| Crystal | Symmetry | System | Method | Remark | Result |
|---|---|---|---|---|---|
| an interstitial O2 molecule in amorphous In-Ga-Zn oxide (In:Ga:Zn = 4:1:1) | - | Fermi level at the conduction band minimum, against O2 gas | r2SCAN | a learned potential made the glass; not checked against measurements, and a related check on crystals missed; without dispersion | standard deviation among sites neighboring voids of the formation energy of the defect with charge 0 0.28 eV; standard deviation among sites neighboring voids of the formation energy of the defect with charge -1 0.31 eV; standard deviation among sites neighboring voids of the formation energy of the defect with charge -2 0.27 eV |
| freestanding (110) film of cubic-phase CeO2 (fluorite, space group Fm-3m) with a thickness of 8 cation layers | - | double-sided HF adsorption, 2 per side per 42 Å² cell | PBEsol on r2SCAN+rVV10 geometries | not checked against measurements; sensitive to the arrangement of H | absolute difference in E_vac between the top and bottom surfaces 1.80 eV |
| amorphous SiO2 with 4.1 OH per nm² | - | reaction O-H* + HfCl4 → O-HfCl3* + HCl at a full inhibitor layer of butanoic acid (bound by nPrCOOH + OH* → C4H7O2* + H2O; 3.4 per nm²), less one molecule per cell,, 1.45 nm² cell | optB88-vdW//r2SCAN+rVV10 | not checked against measurements; one patch of a glass that a learned potential made; the slab has a lower form | adsorbed-product state energy with respect to the isolated reactants -1.25 eV |
| overall ALD reaction Mo(PF3)6(g) + 18 H2(g) → Mo(s) + 6 PH3(g) + 18 HF(g) | - | - | optB88-vdW//rev-vdW-DF2 | this method missed its lab check, putting depositions too far uphill | electronic reaction energy ΔE_r 12.40 eV; reaction Gibbs energy at 200 °C with all gaseous species at partial pressures of 1 bar 8.02 eV; reaction Gibbs energy at 300 °C with all gaseous species at partial pressures of 1 bar 6.87 eV; reaction Gibbs energy at 400 °C with all gaseous species at partial pressures of 1 bar 5.77 eV |
| zirconium | P63/mmc, hexagonal | Mo_{Zr} defect | r2SCAN | not checked against measurements | heat of solution of Mo from bulk molybdenum 1.24 eV |
| clean Si(100)-p(2×2) with buckled dimers | - | Ta atom (bonded to 5 N) of intact adsorbed Ta(NMe2)5, adsorption density 0.85 nm⁻² | r2SCAN ΔSCF on r2SCAN+rVV10 geometries | not checked against measurements; partly dissociated, with a bond stretched by over 18%; at best metastable, as a reacted form is lower; less sure, as electrons probably drifted into a level that the hole pulls down; less sure for a transition metal in a compound | core-level Ta 4f7/2 binding-energy shift (relative to Ta bonded to 5 N in gaseous Ta(NMe2)5) 1.43 eV; final-state (screening) part of the Ta 4f7/2 shift (relative to Ta bonded to 5 N in gaseous Ta(NMe2)5) -2.31 eV |
| CH3CH(CH3)NCHCHNC(CH3)CH3 adsorbed on Al/Co-terminated CoAl(110) | - | - | rev-vdW-DF2 | - | shortest adsorbate-to-substrate C–Co bond distance 1.99 angstrom; shortest adsorbate-to-substrate N–Co bond distance 2.02 angstrom; shortest adsorbate-to-substrate N–Al bond distance 1.99 angstrom; d_max(C-C) within the adsorbate 1.53 angstrom; longest C–N bond in the adsorbed species 1.49 angstrom |
| sapphire (aluminum oxide) | - | (V_{O} + Ge_{Al}) complex, charge -2, spin 1/2, about C1 symmetry, nucleus: Ge with 2 O at 2.13 to 2.41 Å and 2 Al at 2.34 to 2.36 Å, part of the defect and with the most spin | DD-PBE0 on HSE06 geometries | - | spin density integrated over the atom's Voronoi cell 0.518 electrons |
| the gas-phase reaction Mg(OiPr)2 + NH3 → Mg(NH2)(OiPr) + iPrOH | - | - | transition-state theory on CCSD(T)//PBE0-D3(BJ) | not checked against measurements; the saddle lies below the separated products; the reactants first form a complex; the barrier from the reactants' complex may be much higher | log10 of the effective first-order rate constant in s⁻¹ for 100 Pa of coreactant at 200 °C 2.0; log10 of the effective first-order rate constant in s⁻¹ for 100 Pa of coreactant at 300 °C 3.3; log10 of the effective first-order rate constant in s⁻¹ for 100 Pa of coreactant at 400 °C 4.1 |
| osmium | P63/mmc, hexagonal | I_2 stacking fault on (0001) | r2SCAN | rough | expansion normal to the fault plane 0.08 angstrom |
| the gas-phase ligand exchange SiCl(CH3)3 + AlH3 → SiH(CH3)3 + AlH2Cl | - | - | ωB97M-V//ωB97X-D3(BJ) | not checked against measurements | H(products) − H(reactants) at 298 K -47.2 kJ/mol; Gibbs free energy change for the reaction at 100 °C and 1 bar -52.7 kJ/mol; Gibbs free energy change for the reaction at 200 °C and 1 bar -54.1 kJ/mol; Gibbs free energy change for the reaction at 300 °C and 1 bar -55.4 kJ/mol; Gibbs free energy change for the reaction at 400 °C and 1 bar -56.7 kJ/mol |
| gaseous MgCp(vinyl) | - | - | PBE0-D3(BJ) | - | d_min(Mg-C), central atom to ligand 2.067 angstrom; largest Mg-C separation between central Mg and a ligand C 2.318 angstrom; q(Mg) of the central atom, IAO 1.57 e; Bader charge of the central Mg atom 1.64 e |